Simulation summary

With r2SCAN+rVV10 with HSE06 band edges, we obtain for an InSe/MoSe2 van der Waals heterostructure a conduction-band offset (InSe minus MoSe2) of -0.226 eV.
Calculations on MoS2 on GaS with r2SCAN+rVV10 with HSE06 band edges yield a conduction-band offset (MoS2 minus GaS) of -0.645 eV.
With r2SCAN+rVV10 with HSE06 band edges, we obtain for LaOCl on WSe2 a conduction-band offset (LaOCl minus WSe2) of 1.34 eV.
Calculations on MgI2 on ZrSe2 with r2SCAN+rVV10 with HSE06 band edges yield a conduction-band offset (MgI2 minus ZrSe2) of 2.40 eV.
Calculations on PbO on SnSe2 with r2SCAN+rVV10 with HSE06 band edges (remark: unreliable, as it has next to no gap) yield a conduction-band offset (PbO minus SnSe2) of 2.78 eV.
With r2SCAN+rVV10 with HSE06 band edges, we obtain for GaS on BiBrTe a conduction-band offset (GaS minus BiBrTe) of 1.02 eV.
With r2SCAN+rVV10 with HSE06 band edges, we obtain for a WSi2N4/phosphorene van der Waals heterostructure a conduction-band offset (WSi2N4 minus phosphorene) of 0.851 eV.
Calculations on a WSTe/MoSi2N4 van der Waals heterostructure with r2SCAN+rVV10 with HSE06 band edges yield a conduction-band offset (WSTe minus MoSi2N4) of 0.664 eV.
With r2SCAN+rVV10 with HSE06 band edges, we obtain for a HfSeS/MoO3 van der Waals heterostructure (remark: unreliable, as it has next to no gap) a conduction-band offset (HfSeS minus MoO3) of 0.827 eV.
Calculations on a PbFI/phosphorene van der Waals heterostructure with r2SCAN+rVV10 with HSE06 band edges yield a conduction-band offset (PbFI minus phosphorene) of -0.370 eV.
Calculations on a CaFI/CdI2 van der Waals heterostructure with r2SCAN+rVV10 with HSE06 band edges yield a conduction-band offset (CaFI minus CdI2) of 1.76 eV.
Calculations on BiOBr on PtTe2 with r2SCAN+rVV10 with HSE06 band edges (remark: unreliable, as it has next to no gap) yield a conduction-band offset (BiOBr minus PtTe2) of -0.921 eV.
Calculations on PtO2 on WSe2 with r2SCAN+rVV10 with HSE06 band edges yield a conduction-band offset (PtO2 minus WSe2) of -1.10 eV.
Calculations on a WTeSe/Mo0.5W0.5S2 van der Waals heterostructure with r2SCAN+rVV10 with HSE06 band edges yield a conduction-band offset (WTeSe minus Mo0.5W0.5S2) of 0.107 eV.
Calculations on a MgCl2/CdPSe3 van der Waals heterostructure with r2SCAN+rVV10 with HSE06 band edges yield a conduction-band offset (MgCl2 minus CdPSe3) of 2.07 eV.
With r2SCAN+rVV10 with HSE06 band edges, we obtain for a GaS/In2Se3-tet van der Waals heterostructure a conduction-band offset (GaS minus In2Se3-tet) of 0.452 eV.